DFT results

- CuGa2SiN4 (#187), (11-20) slab, 6.4 Å slab: GGA-PBEsol DOS within ~0.2 eV of E_F 0.321 states/eV per atom
- SrCaHfSnO6 (I-4): r²SCAN (remark: doubtful: it includes the strain energy of another functional's geometry) energy relative to the composition-weighted average of Sr2HfSnO6 and Ca2HfSnO6 in their I4/m forms 2.003 meV per atom
- r-boron nitride (#160), two-dimensional (2D) nanosheet, 3 monolayers: HSE06@PBE (remark: doubtful) E_vac − E_VBM 6.41 eV
- tungsten molybdenum oxide (W3MoO12) (#75), point defect N_O (site 6 of 6), with 8.33% nitrogen: GGA-PBE cell spin magnetic moment 1 μ_B, highest spin moment of any atom 0.215 μ_B
- lithium tantalum niobium oxide (Li2TaNbO6) (#146), point defect Mn_Li (site 1 of 2), 1 out of 8: GGA-PBEsol a-axis lattice constant 5.169 Å, length of lattice vector c 13.82 Å, ⟨d⟩ from the doped site to its 6 NNs 2.175 Å, relative change in volume per atom 1.448 %
- CsGaS2-mC16 (#15), (001) slab, 8.3 Å slab: PBE+D3(BJ) EA 2.64 eV
- ZrN (zirconium mononitride) (#194), (10-10) slab, 5.5 Å slab: r²SCAN (remark: doubtful: it includes the strain energy of another functional's geometry) surface energy 1.63 J/m^2
- Ge2Si (#31), (100) slab, 6.0 Å slab, dangling bonds saturated with H: TPSS calculated energy gap 1.59 eV
- AlCl3 (aluminum trichloride) (#12), two-dimensional (2D) nanosheet, 3 monolayers: PBE+D3(BJ) E_vac − E_VBM 7.78 eV
- wurtzite boron monophosphide, point defect Cu_i^{0}, 36-atom cell, P-rich growth conditions: GGA-PBE defect formation enthalpy ΔH_f 4.84 eV
- MoPBr (#160), two-dimensional (2D) nanosheet, 4 monolayers: PBE+D3(BJ) mean NN distance 2.490 Å, distance between the outermost atomic planes 21.65 Å, mean interlayer distance 6.078 Å
- lead tin sulfide (PbSnS2) (#38), point defect S_Pb^{0}, vs. pure elements, 24 atoms/cell: GGA-PBEsol (remark: doubtful) defect formation enthalpy ΔH_f 2.55 eV